DFT results

Crystal & Symmetry & Case & Method & Result \\
\hline
tetragonal InN$_{2}$Sc & P4/mmm, No. 123 & - & r²SCAN & electron effective mass 0.14 m₀ \\
rhombohedral Ag$_{5}$Bi & R32, No. 155 & - & PET-OMat-S (machine-learned potential) & atomic volume 20 Å^3/atom \\
cubic F$_{6}$KNaNi & F$\bar{4}$3m, No. 216 & - & MS2 & electron effective mass 2.19 m₀ \\
tetragonal GeSiW & I4mm, No. 107 & neutral Si$_{\mathrm{Ge}}$ center, 27-atom host supercell, chemical potentials taken from the elemental phases & MACE-MPA-0 (machine-learned potential) & defect formation energy -0.6 eV \\
trigonal CNNbW & P3m1, No. 156 & - & PET-OMat-S (machine-learned potential) & atomic volume 11 Å^3/atom \\
monoclinic AlGa$_{2}$In$_{3}$O$_{12}$Zn$_{3}$ & Cm, No. 8 & - & GGA-PBE & mass density 5.930 g/cc; mean nearest-neighbour distance 1.987 Å; cell parameter a 5.783 Å; cell length b 10.02 Å; length of lattice vector c 8.904 Å; lattice angle β of the conventional cell 102.5 deg \\
trigonal CdPbSSe & P3m1, No. 156 & (11$\bar{2}$0) slab, 6.1 Å thick film & rVV10 & calculated minimum vertical band gap 1.252 eV \\
copper (Cu) & - & (110) slab, 18.9 Å thick film & LDA & electronic density of states near the Fermi level (within about 0.2 eV) 0.292 states/eV per atom \\
tetragonal Fe$_{5}$Pd$_{3}$Rh$_{2}$ & P4/mmm, No. 123 & - & PW91 & electronic density of states near the Fermi level (within about 0.4 eV) 0.968 states/eV per atom; DOS spin polarization near E$_{F}$ -40.42 %; maximum site-projected spin moment 3.097 μB \\
BiSn & - & (001) slab, thickness ≈ 10 Å, Al substituted for the outermost Sn & r²SCAN & workfunction 4.3 eV \\
rhombohedral LaO$_{6}$ScY$_{2}$ & R3, No. 146 & - & SevenNet-l3i5+D3(BJ) (machine-learned potential) & atomic volume 14 Å^3/atom \\
willemite-II silicon nitride & I$\bar{4}$3d, No. 220 & neutral Li$_{\mathrm{i}}$ center, 28-atom cell, N-rich growth conditions & GGA-PBE & defect formation energy 4.3 eV \\